DFT results

With r²SCAN, we obtain for Hf₂TaRu₅B₂ in P4/mbm a density of 12.95 g/cc, a formation energy ΔEcp relative to the most competing phases of -68 meV per atom, an atomisation energy per atom of 7.20 eV atom⁻¹ and a density of states at the Fermi energy of 0.30 per eV per atom.

Calculations on Y₄As₂O in I4/mmm with r2SCAN+rVV10 yield a density of 5.71 g/cc, a formation energy ΔEcp relative to the most competing phases of 246 meV per atom, an atomisation energy per atom of 5.50 eV atom⁻¹ and a density of states at the Fermi energy of 0.47 per eV per atom.

With r2SCAN+rVV10, we obtain for Sn₂Se₅ in P1 a density of 5.63 g/cc, a formation energy ΔEcp relative to the most competing phases of 218 meV per atom, an atomisation energy per atom of 3.08 eV atom⁻¹ and a density of states at the Fermi energy of 0.28 per eV per atom.

With r²SCAN, we obtain for NbPt₃ in I4/mmm a density of 18.01 g/cc, a formation energy ΔEcp relative to the most competing phases of 15 meV per atom, an atomisation energy per atom of 6.58 eV atom⁻¹ and a density of states at the Fermi energy of 0.49 per eV per atom.

Calculations on Pb16Zn4Ti4Nb7AsO48 in Cm with r²SCAN yield a density of 8.05 g/cc, a formation energy ΔEcp relative to the most competing phases of 46 meV per atom and an atomisation energy per atom of 5.29 eV atom⁻¹.

Calculations on ScInSe₂ in R3̄m with r2SCAN+rVV10 yield a density of 5.27 g/cc, a formation energy ΔEcp relative to the most competing phases of 36 meV per atom and an atomisation energy per atom of 4.43 eV atom⁻¹.

With r2SCAN+rVV10, we obtain for Cd₃In₂Se₆ in R3 a density of 5.46 g/cc, a formation energy ΔEcp relative to the most competing phases of 21 meV per atom and an atomisation energy per atom of 3.01 eV atom⁻¹.

Calculations on MnP₄O₁₁ in P1̄ with r2SCAN+U yield a density of 2.82 g/cc and a formation energy ΔEcp relative to the most competing phases of 5 meV per atom.

With r²SCAN, we obtain for Y₂MgIr₂ in P4/mbm a density of 9.20 g/cc, a formation energy ΔEcp relative to the most competing phases of 123 meV per atom, an atomisation energy per atom of 5.52 eV atom⁻¹ and a density of states at the Fermi energy of 0.59 per eV per atom.

With r²SCAN, we obtain for MnCo₇Si₁₆ in Fm3̄m (no spin) a density of 5.03 g/cc, an atomisation energy per atom of 4.95 eV atom⁻¹ and a density of states at the Fermi energy of 0.49 per eV per atom.

Calculations on Hf₃Al₄C₆ in R3̄m with PBEsol yield a density of 7.76 g/cc, a formation energy ΔEcp relative to the most competing phases of 30 meV per atom and a density of states at the Fermi energy of 0.15 per eV per atom.

Calculations on nickel sulphate in Cmcm with r2SCAN+U+rVV10 yield a density of 4.07 g/cc and a formation energy ΔEcp relative to the most competing phases of -118 meV per atom. In the lab, NiSO4 (Cmcm) shows a density of 4.01 g/cm³ (orthorhombic, 298 K).

Calculations on InNbO₃ in R3̄ with r2SCAN+rVV10 yield a density of 5.05 g/cc, a formation energy ΔEcp relative to the most competing phases of 87 meV per atom and an atomisation energy per atom of 5.90 eV atom⁻¹.

With r²SCAN, we obtain for Li₂Mo₃S₄ in P1 a density of 4.81 g/cc, a formation energy ΔEcp relative to the most competing phases of -18 meV per atom and an atomisation energy per atom of 4.62 eV atom⁻¹.

With r²SCAN, we obtain for PtSnTe in Pca2₁ a density of 10.45 g/cc, a formation energy ΔEcp relative to the most competing phases of -93 meV per atom and an atomisation energy per atom of 4.30 eV atom⁻¹.

With PBEsol, we obtain for Nb₂AlC MAX phase in P6₃/mmc a density of 6.51 g/cc, a formation energy ΔEcp relative to the most competing phases of -22 meV per atom and a density of states at the Fermi energy of 0.42 per eV per atom. Measurements on it find a density of 6.5 g/cm³.

With r²SCAN, we obtain for Sc₁₆Co₂₄Ir₇Pd in C2/m a density of 8.61 g/cc, a formation energy ΔEcp relative to the most competing phases of 31 meV per atom, an atomisation energy per atom of 5.31 eV atom⁻¹ and a density of states at the Fermi energy of 0.47 per eV per atom.

With r²SCAN, we obtain for La₂Ni₃Ge in R3̄m a density of 8.38 g/cc, a formation energy ΔEcp relative to the most competing phases of 155 meV per atom, an atomisation energy per atom of 4.65 eV atom⁻¹ and a density of states at the Fermi energy of 0.81 per eV per atom.

With r2SCAN+rVV10, we obtain for BaZnVF₇ in P2₁/c a density of 4.97 g/cc, a formation energy ΔEcp relative to the most competing phases of -2 meV per atom and an atomisation energy per atom of 4.93 eV atom⁻¹.

Calculations on mercury(II) metavanadate in Pbcn with r2SCAN+rVV10 yield a density of 6.55 g/cc, a formation energy ΔEcp relative to the most competing phases of 24 meV per atom and an atomisation energy per atom of 5.16 eV atom⁻¹.

Calculations on V2SiC in P63/mmc with r²SCAN yield a density of 5.27 g/cc, a formation energy ΔEcp relative to the most competing phases of 41 meV per atom, an atomisation energy per atom of 5.98 eV atom⁻¹ and a density of states at the Fermi energy of 0.47 per eV per atom.

With r2SCAN+rVV10, we obtain for Sc₂ZrN₃ in Immm a density of 5.37 g/cc, a formation energy ΔEcp relative to the most competing phases of -1 meV per atom, an atomisation energy per atom of 7.02 eV atom⁻¹ and a density of states at the Fermi energy of 0.19 per eV per atom.

Calculations on La₄SiO₂ in Cmcm with r²SCAN yield a density of 6.43 g/cc, a formation energy ΔEcp relative to the most competing phases of 59 meV per atom, an atomisation energy per atom of 5.68 eV atom⁻¹ and a density of states at the Fermi energy of 0.43 per eV per atom.

With r²SCAN, we obtain for Sc₃Se₄ in I4/mmm a density of 4.74 g/cc, a formation energy ΔEcp relative to the most competing phases of 55 meV per atom, an atomisation energy per atom of 5.08 eV atom⁻¹ and a density of states at the Fermi energy of 0.30 per eV per atom.